When the reaction RuF₅* → RuF₄* + F* on Ru/Si-terminated CsCl-type RuSi(110) precovered with 14.4 Si per nm² (0.97 nm² cell) is calculated with optB88-vdW//rev-vdW-DF2 (remark: the same calculation in rev-vdW-DF2 missed its lab check on clean surfaces' barriers; an adsorbed state may be short-lived; it may split as it lands; no saddle was found on the path; further bonds break past the saddle), the barrier along the proposed path, relative to the adsorbed reactant is 0.00 eV.

We ran rev-vdW-DF2 on CH3CH2CH2 adsorbed on Si-terminated ZrSi2(021) (axes c < a < b) (remark: this method missed its lab check) and found that its energy of formation from CH<sub>4</sub>(g) and H<sub>2</sub>(g) is 0.83 eV.

When Zr migration by the vacancy mechanism in IrSi [Pnma] (on Ir's site, paired with a vacancy of Ir, axes b < a < c) is calculated with optB86b-vdW on r2SCAN geometries (remark: the same calculation in r2SCAN missed its lab check; may not be converged with the cell's size), the Q at fixed vacancy concentration is 2.09 eV.

We ran transition-state theory with Eckart tunneling on ωB97M-V//ωB97X-D3(BJ) on the gas-phase abstraction SiH(N(CH3)2)3 + CH3 → Si(N(CH3)2)3 + CH4 and found that its log10 k<sub>HPL</sub> at 100 °C (k in cm³/molecule/s) is -17.6, its log10 k<sub>HPL</sub> at 200 °C (k in cm³/molecule/s) is -16.6, its log10 k<sub>HPL</sub> at 300 °C (k in cm³/molecule/s) is -15.9 and its log10 k<sub>HPL</sub> at 400 °C (k in cm³/molecule/s) is -15.3.